Computed values

With HSE06 (partly with r²SCAN force constants) + T-matrix and Boltzmann transport, we obtain for a Rh atom occupying a Si lattice site (RhSi) in beta-SiC ([defect] = 1×10²⁰ cm⁻³, q = +1, ignoring scattering from mobile carriers) (remark: the same calculation in r2SCAN missed its lab check on dopants that give free carriers; the defect's scattering is probably a little low; from a small supercell, whose images affect the defect strongly) an avg. phonon-defect scattering rate (ΔIFC only, f = 2 THz) of 0.037 ns⁻¹, an avg. phonon-defect scattering rate (ΔIFC only, f = 3 THz) of 0.21 ns⁻¹, an avg. phonon-defect scattering rate (ΔIFC only, f = 4 THz) of 0.77 ns⁻¹, an avg. phonon-defect scattering rate (ΔIFC only, f = 6 THz) of 7.8 ns⁻¹, an avg. phonon-defect scattering rate (ΔIFC only, f = 8 THz) of 110 ns⁻¹ and an avg. phonon-defect scattering rate (ΔIFC only, f = 12 THz) of 49 ns⁻¹.
With HSE06 (partly with r²SCAN force constants) + T-matrix and Boltzmann transport, we obtain for a Nb atom occupying a Ga lattice site (NbGa) in β-Ga2O3 [C2/m] (Ga_oct site, charge state +2, n_def = 1 × 10²⁰ cm⁻³, scattering by free carriers not included) (remark: the same calculation in r2SCAN missed its lab check on dopants that give free carriers; the defect's scattering is probably a little low; the longest shear waves are probably too slow) an avg. phonon-defect scattering rate (ΔIFC only, f = 1 THz) of 0.97 ns⁻¹.